First-principles data

| crystal | symmetry | method | remark | result |
|---|---|---|---|---|
| C₆H₄BCl₃N₂Se | C2/m | HSE06+D3(BJ) | doubtful | reciprocal of the direction-averaged inverse hole effective mass 2.346 m_e |
| Ti₄PtNiAl₆ | Imm2 | GGA-PBEsol | - | volume 14.9 Å3/atom |